First-principles data

r2SCAN+rVV10 gives BiBeCl$_5$ (Pnma, orthorhombic) a density of 3.38 g/cm^3, an energy relative to competing phases of 71 meV/atom and an E$_{coh}$ of 3.21 eV/atom.

r2SCAN+rVV10 predicts that Ca6Rh (P-31m) has a density of 2.19 g/cm^3, an energy relative to competing phases of 10 meV/atom, an E$_{coh}$ of 2.89 eV/atom and a total density of states (TDOS) at E$_F$ of 0.66 per eV per atom.

r²SCAN gives V$_4$Co$_2$Ni$_3$Si$_3$ (Amm2, orthorhombic) a density of 6.89 g/cm^3, an energy relative to competing phases of 31 meV/atom, an E$_{coh}$ of 5.15 eV/atom and a total density of states (TDOS) at E$_F$ of 0.46 per eV per atom.

GGA-PBE predicts that antifluorite Ag2Te (Fm-3m) has a density of 7.46 g/cm^3, an energy relative to competing phases of 34 meV/atom, an E$_{coh}$ of 2.51 eV/atom and a total density of states (TDOS) at E$_F$ of 0.02 per eV per atom. Experiment gives Ag2Te (Fm-3m) a density of 7.98 g/cm³ (isometric high-temperature form, face-centered, above 149.5 C, X-ray cell). Experiment gives Ag2Te (P21/c) a cohesive energy of 2.82 eV per atom (heats of formation).

r²SCAN gives LiFeSe$_2$ (I$\bar{4}$2d, tetragonal) a density of 3.97 g/cm^3 and an E$_{coh}$ of 3.62 eV/atom.

r2SCAN+rVV10 gives Ag$_2$AuCl$_4$ (Cmmm, orthorhombic) a density of 5.81 g/cm^3, an E$_{coh}$ of 2.74 eV/atom and a total density of states (TDOS) at E$_F$ of 0.13 per eV per atom.

r2SCAN+rVV10 predicts that CuFe$_2$O$_4$ (P2$_1$/m, monoclinic) has a density of 5.39 g/cm^3, an energy relative to competing phases of 61 meV/atom and an E$_{coh}$ of 5.03 eV/atom. When CuFe2O4 (phase not stated) is measured, the density is 5.42 g/cm³ (X-ray density).

rev-vdW-DF2 gives NaTi$_2$Cl$_6$ (P$\bar{3}$1m, trigonal) a density of 2.68 g/cm^3 and an energy relative to competing phases of 25 meV/atom.

GGA-PBE predicts that K5Te3 (I4/mcm) has a density of 2.85 g/cm^3, an energy relative to competing phases of 86 meV/atom and an E$_{coh}$ of 2.35 eV/atom.

r²SCAN predicts that K$_2$NiSn$_3$As$_4$ (P$\bar{3}$m1, trigonal) has a density of 4.99 g/cm^3, an energy relative to competing phases of 41 meV/atom, an E$_{coh}$ of 3.12 eV/atom and a total density of states (TDOS) at E$_F$ of 0.30 per eV per atom.

r²SCAN gives K$_2$Cd(N$_3$)$_4$ (I$\bar{4}$, tetragonal) a density of 2.21 g/cm^3, an energy relative to competing phases of 244 meV/atom and an E$_{coh}$ of 3.88 eV/atom.

r2SCAN+rVV10 predicts that Cs$_2$Pt$_3$S$_4$ (Fmmm, orthorhombic) has a density of 6.89 g/cm^3, an energy relative to competing phases of -18 meV/atom and an E$_{coh}$ of 4.46 eV/atom.

r²SCAN predicts that Sr2CaTeO6 (Fm-3m) has a density of 5.19 g/cm^3 and an E$_{coh}$ of 5.07 eV/atom.

r²SCAN predicts that Mg$_2$ReO$_4$ (Imm2, orthorhombic) has a density of 6.52 g/cm^3, an energy relative to competing phases of 33 meV/atom and an E$_{coh}$ of 5.56 eV/atom.

r²SCAN predicts that Mn$_9$Al (Pmc2$_1$, orthorhombic) has a density of 5.91 g/cm^3, an energy relative to competing phases of 5 meV/atom, an E$_{coh}$ of 3.33 eV/atom and a total density of states (TDOS) at E$_F$ of 0.65 per eV per atom.

GGA-PBE predicts that ScVO$_3$ (Pnma, orthorhombic) has a density of 4.62 g/cm^3, an energy relative to competing phases of 68 meV/atom, an E$_{coh}$ of 6.62 eV/atom and a total density of states (TDOS) at E$_F$ of 0.46 per eV per atom.

r2SCAN+U predicts that AgNiF$_3$ (Pmn2$_1$, orthorhombic) has a density of 5.87 g/cm^3 and an energy relative to competing phases of 54 meV/atom.

r²SCAN gives K2PtI2F2 (Immm) a density of 4.54 g/cm^3, an energy relative to competing phases of 111 meV/atom and an E$_{coh}$ of 3.32 eV/atom.

GGA-PBE predicts that GaSe (Pnnm, orthorhombic) has a density of 4.50 g/cm^3, an energy relative to competing phases of 90 meV/atom and an E$_{coh}$ of 3.13 eV/atom. In the lab, GaSe (hexagonal) shows a density of 5.03 g/cm³ (300 K).

r²SCAN predicts that SrMg$_4$SiSb$_2$ (R$\bar{3}$m, rhombohedral) has a density of 3.53 g/cm^3, an energy relative to competing phases of 13 meV/atom and an E$_{coh}$ of 2.95 eV/atom.

r²SCAN gives Ba$_2$TaMoO$_6$ (Cmcm, orthorhombic) a density of 7.81 g/cm^3, an energy relative to competing phases of -4 meV/atom and an E$_{coh}$ of 6.45 eV/atom.

r2SCAN+U+rVV10 predicts that MnTcO3 (R-3) has a density of 5.95 g/cm^3 and an energy relative to competing phases of -12 meV/atom.

r²SCAN predicts that Ca$_5$Sb (P6$_3$/mmc, hexagonal) has a density of 1.99 g/cm^3 and an E$_{coh}$ of 2.46 eV/atom.

r²SCAN gives Gd$_3$SnC (Pm$\bar{3}$m, cubic) a density of 8.27 g/cm^3, an energy relative to competing phases of -73 meV/atom, an E$_{coh}$ of 5.27 eV/atom and a total density of states (TDOS) at E$_F$ of 0.30 per eV per atom.